Calculated properties

| Compound | Space group | System | Method | Remark | Result | observed |
|---|---|---|---|---|---|---|
| LaAg6Si2 | P4/mmm, #123 | - | PBEsol | without LO-TO splitting | ω_max(Γ) 412 1/cm | - |
| Se2Cl | C2/m, #12 | - | rev-vdW-DF2 | - | Voigt–Reuss–Hill shear modulus 11.80 GPa; polycrystalline Young's modulus (Hill) 30.21 GPa; ν_VRH 0.281 | - |
| Fe4Pt5Ni | P4/mmm, #123 | at 6 GPa | PBEsol+DMFT | - | calculated E_g 0.0 eV | - |
| ZnSiP2 | Pna21, #33 | +1.5% uniaxial strain along [100], other dimensions held | r2SCANh | - | photon energy at which the absorption coefficient reaches 10 μm⁻¹ 3.414 eV; reflectivity R(λ = 589 nm) 27.61 %; real refractive index (589 nm) 3.215; optical constant k at λ = 589 nm 0.000; real refractive index (193 nm) 2.185; optical constant k at λ = 193 nm 2.875 | unstrained ZnSiP2 (I-42d): refractive index 3.06 (at 900 nm, in the basal plane, 300 K) |